formula	symmetry	theory	remark	mean Hf-site bond distance (CN = 6) [Å]
HfSn2PtSe8	P2/m	HSE06+D3	-	2.689
Pb₂HfTiO₆ (lead hafnium titanium oxide)	#225	DFT-r2SCAN	doubtful	2.062
TaHfC₂ (tantalum hafnium carbide)	#12	DFT-r2SCAN	-	2.293
Hf₂Pt₃SSe₉	#8	HSE06+D3	-	2.632
Hf4Se3S	C2	DFT-r2SCAN	-	2.684
ZrHf₂GeO₈	#8	DFT-r2SCAN	-	2.059
Zr₂HfS₄Se₂	#8	r2SCAN+D3(BJ)	-	2.599
HfPt2Se3Te3	Cm	rev-vdW-DF2	-	2.810
K2HfCu2S4	C2/m	DFT-HSE06	-	2.579